Simulation summary

Crystal	Space group	System	Theory	Remark	Result
wet-etch step in which aqueous HF2⁻ breaks the Si-H bond of SiGe (modeled as the cluster Si(GeH3)F2-H)	-	1 M etchant, 3 more waters treated explicitly, associative channel	r2SCAN-D4/SMD//B3LYP-D4	this method missed its lab check	Gibbs free energy of the reactant complex relative to the separated reactants at 25 °C 25.4 kJ mol⁻¹; Gibbs free energy of the first intermediate (adduct) relative to the separated reactants at 25 °C -5.5 kJ mol⁻¹; Gibbs energy change from the separated reactants to transition state 2 (formation of the Si–F bond accompanied by hydrogen transfer) at 25 °C 17.5 kJ mol⁻¹; Gibbs free energy change from the separated reactants to the second intermediate, an adduct, at 25 °C 9.5 kJ mol⁻¹; Gibbs energy of the third transition state relative to the separated reactants (Si-H breaks and H transfer, 25 °C) 2.5 kJ/mol; Gibbs free energy of the product complex relative to the separated reactants at 25 °C -116.4 kJ mol⁻¹
the reaction cyclo[BBB]* → BBB* on Ru(0001)	-	-	optB88-vdW//rev-vdW-DF2	not checked against measurements	reaction energy for separately adsorbed reactants and products -0.90 eV
zinc-blende GaAs	F-43m	N on As's site, neutral, 1e20 defects/cm³	HSE06 (partly with r2SCAN force constants) + T-matrix and Boltzmann transport	the same calculation in r2SCAN missed its lab check	lattice contribution to the thermal conductivity at 200 K 49.9 W/(m K); lattice contribution to the thermal conductivity at 400 K 25.8 W/(m K); lattice contribution to the thermal conductivity at 600 K 17.3 W/(m K)
the aqueous equilibrium [In(C2H6O7P2)(H2O)4]⁺ ⇌ [In(C2H6O7P2)(OH)(H2O)3] + H⁺	-	ligand, in any protonation state: 1-hydroxyethane-1,1-diphosphonate	ωB97M-V/SMD//B3LYP-D4 with no outer waters and a literature proton hydration energy	this method missed its lab check; the method's mean absolute error on like measurements is 4.1 log units	acidity constant pK_a at 25 °C 1.1; standard Gibbs energy of reaction (ΔrG°) at 25 °C 6.0 kJ mol⁻¹
B-tantalum pentoxide	-	Ca-on-Ta substitution	r2SCAN with HSE06 band edges + a polaron self-interaction correction	a charge may not be stable	zero-phonon transition energy for electron capture by the q = -2 defect 3.31 eV; lattice relaxation energy for electron capture by the -2 charge state 1.54 eV; mean phonon energy ħω for electron capture at q = -2 59 meV; Huang–Rhys factor (lower bound) for electron capture in the -2 charge state 26.3; classical barrier for nonradiative electron capture in the -2 charge state 0.51 eV; emission FWHM at 300 K for electron capture in charge state -2 0.79 eV
amorphous Ta36Si24N40 (a-Ta36Si24N40)	-	quenched from the melt	LDA on PBEsol geometries	a learned potential made the glass	density of states at the Fermi energy N(EF) 0.32 states/(eV atom)
GaN capped with SiO2 on its polar surfaces	-	Ga atom (bonded to 4 N at 1.88 to 2.29 Å; 2.0 Å from the defect's centre; 5.8 Å into the GaN from the interface at the N face (000-1) of GaN) at interstitial H (charge +1; 4.7 Å into the GaN from the interface at the Ga face (0001) of GaN) in a stack	PBEsol ΔSCF on HSE06 geometries	atoms' shifts narrowly missed their lab check; one small model of the interface	Ga 2p core-level shift relative to the mean binding energy inside defect-free GaN 1.01 eV; initial-state contribution to the Ga 2p core-level shift relative to the mean line position inside defect-free GaN 1.10 eV; screening part of ΔBE(Ga 2p) vs. avg. BE inside defect-free GaN -0.09 eV
silicon	-	Ga on a lattice site neighboring Sn on a lattice site, charge 0, spin 1/2, about C3v symmetry, nucleus: Ga with 3 Si at 2.36 to 2.37 Å and 1 Sn at 2.66 Å, part of the defect, 2.66 Å from the atom with the most spin	DD-PBE0 on HSE06 geometries	probably depends on the cell's size	Voronoi atomic spin population ρ 0.106 electrons